A neutral C interstitial in YGa6Al (P4/mmm) (64-atom cell) was studied in r²SCAN-L, where its density of states within about 0.4 eV of the Fermi level equals 0.392 states/eV per atom. Within rVV10, a neutral argon interstitial in I6 Nb1 V1 (P3̄1m) (24 atoms per supercell) (remark: doubtful: the moment doesn't fit the electron count, so bands are partly filled on this k-mesh) is found to have a density of states within about 0.4 eV of the Fermi level of 0.636 states/eV per atom, a spin polarisation near the Fermi level of 62.22 %, a net spin moment of the cell of 8.797 μB and a largest spin moment on one atom of 2.143 μB. The (110) surface of HfPdCuGa (F-43m) (8.8 Å film) was studied in DFT-HSE06 (remark: doubtful: it includes the strain energy of another functional's geometry), where its surface energy equals 1.66 J/m2. Within r²SCAN+SOC, the (110) surface of Sr2MgAu (P4/mmm) (10.8 Å film) is found to have a density of states within about 0.2 eV of the Fermi level of 0.766 states/eV per atom. Within DFT (LDA), C1 Ge1 Ti3 (Cmcm) (remark: doubtful: it includes the strain energy of another functional's geometry) is found to have an energy of formation of -0.85 eV/atom. A (001)-oriented film of In1 Pt3 Rh1 (thickness ≈ 8 Å, indexed as {110} in the underlying tetragonal cell, Ga substituted for the outermost In) was studied in DFT-PBEsol, where its mean distance to the nearest neighbour equals 2.684 Å, its height between the outermost atoms equals 5.732 Å and its distance from a replaced site to the nearest atom of the rest of the film equals 2.641 Å. The (100) facet of Ba1 Bi2 Ca1 Zn1 (Cmc2₁) (7.1 Å thick film) was studied in DFT-r2SCAN, where its surface energy equals 0.64 J/m2. Within r²SCAN+D3(BJ), Mo2 S2 Se1 Te5 W2 (Cm) is found to have a volume of 23.5 Å³/atom. Within PET-OMat-S (machine-learned potential), VIr8Ni2 (C2/m) is found to have a volume of 13.8 Å³/atom. Within DFT-PBEsol, arsenic pentasulfide (As₂S₅) (Fdd2) is found to have a bulk modulus of 8 GPa. Within DFT (LDA), Zn substituting for Al in Ni2Cu3Al3 (P-62m) (1 in 9) (remark: doubtful: it includes the strain energy of another functional's geometry) is found to have a substitution energy of 0.74 eV. Within r²SCAN+D3(BJ), a neutral As vacancy (site 2 of 7) in InGa4Al2As7 (R3m) (42-atom cell) is found to have a net spin moment of the cell of 1 μB and a largest spin moment on one atom of 0.138 μB. The (100) surface of Mg2TaN3 (Cmc21) (5.1 Å film) was studied in DFT-HSE06, where its calculated band gap equals 3.33 eV. HfNb2MoB4 (C2/m) was studied in DFT-PBEsol, where its volume equals 12.0 Å³/atom. Within MACE-MPA-0+D3(BJ) (machine-learned potential), the (100) facet of As4 Hg2 Si1 Sn1 (I4̄) (12.0 Å thick film) is found to have a surface energy of 0.59 J/m2. The (112̄0) facet of Ba2 Rh1 (P3̄m1) (8.8 Å thick film) was studied in r²SCAN+SOC, where its work function equals 2.24 eV. The (100) surface of layered perovskite Sr2RuO4 (I4/mmm) (9.6 Å film) was studied in DFT-r2SCAN, where its work function equals 3.22 eV. A neutral Si-on-Ge antisite (site 5 of 5) in Si8Ge5Sn3 (P3m1) (64-atom cell, from the pure elements) was studied in GAM (remark: doubtful: it includes the strain energy of another functional's geometry), where its defect formation energy equals -0.01 eV. Within DFT-r2SCAN, the (010) facet of Au1 Ca2 Pt1 (Amm2) (5.8 Å thick film) is found to have a work function of 3.05 eV. Within DFT-r2SCAN, phosphorus on the sulfur site (next to 2 Mo and 1 Ta) in a sheet of Mo1 S2 Se2 Ta1 (substitution level 1/12) is found to have a substitution energy of 1.70 eV. Within DFT-HSE06, the (100) facet of N4 Nb1 Zr4 (I4/m) (14.1 Å thick film) (remark: doubtful: it includes the strain energy of another functional's geometry) is found to have a surface energy of 2.16 J/m2. A 2D sheet of germanium carbide (GeC) (P2/m) (3-layer) was studied in OFR2, where its calculated band gap equals 0.00 eV. Within MACE-MPA-0 (machine-learned potential), Ca1 P2 Pd4 (P4₂/mnm) is found to have a volume of 16.2 Å³/atom. Within DFT-PBEsol, Ag3AuIn4O8 (R-3m) is found to have a volume of 14.6 Å³/atom. The (110) facet of Hf2 N3 Zr2 (C2/m) (9.2 Å thick film) was studied in DFT-HSE06, where its calculated band gap equals 0.00 eV. Within r²SCAN-L, a neutral selenium vacancy (site 5 of 5) in Mo3 Nb1 S3 Se5 (Cm) (24-atom cell, chemical potentials of the pure elements) (remark: doubtful: it includes the strain energy of another functional's geometry) is found to have a defect formation energy of 2.79 eV. Within DFT-HSE06, the (010) surface of TaPd2 (Immm) (7.7 Å film) is found to have a work function of 4.42 eV. The (100) facet of Ir4 Ru5 (I4/mmm) (16.1 Å thick film) was studied in DFT-PBEsol, where its work function equals 4.65 eV. The (010) facet of ordered In₀.₈Ga₀.₂Te (Immm) (6.1 Å thick film) was studied in DFT-r2SCAN, where its mean distance to the nearest neighbour equals 2.963 Å, its distance between the film's outermost nuclei equals 3.586 Å and its shortest distance between two atoms equals 2.874 Å. Within vdW-DF3-opt1, the (112̄0) facet of Hf1 N2 Zn1 (R3̄m) (8.3 Å thick film) is found to have an electron affinity of 3.14 eV. The (101̄0) facet of Br3 Fr1 Mn1 (P6₃/mmc) (13.2 Å thick film) was studied in DFT-HSE06 (remark: not the ground state), where its ionization energy equals 5.87 eV. The (11-20) surface of Zr2AlN (R-3m) (4.8 Å film) was studied in r²SCAN+rVV10, where its surface energy equals 2.07 J/m2.